vanadium at the (112̄2)[11̄00] symmetric tilt grain boundary in hcp ruthenium (one solute atom per 0.95 nm²) was studied in r2SCAN meta-GGA (remark: this method missed its lab check), where its segregation energy at the most stable site, relative to a substitutional site in bulk Ru (negative = favorable segregation) equals -0.11 eV.